Computed values

Ce-doped rutile GeO2 (P42/mnm) with 4.17% of the Ge sites substituted (1.5×10²¹ cm⁻³), periodic neutral dopants, r2SCAN lattice of the undoped material, dopant site symmetry mmm, SOC not included
functional: LAK on r2SCAN geometries
remark: not checked against measurements; another form is close in energy, and other methods may prefer it
mean energy of the Ce f level in the conduction band (above the valence band edge): 3.59 eV
bottom of the Ce f level in the conduction band (above the valence band edge): 3.41 eV
top of the Ce f level in the conduction band (above the valence band edge): 3.72 eV
filling of the Ce f level in the conduction band: 0.0 %
share on Ce of the Ce f level in the conduction band: 89 %

a shorted capacitor of wurtzite Al0.67Sc0.33N (0001) between Ti-ended TiN(111) electrodes, 8 cation planes thick, ordered alloy with zigzag chains of the rarer cation, rock-salt TiN strained to fit the film, single domain, with Al in place of the metal of the electrode's first plane at its top interface, polarized away from the top interface
functional: r2SCAN+rVV10
remark: not checked against measurements; the electrode is strained by up to 5.6%; an interface reacted
P⊥(mid-film)/P⊥(bulk): 105 %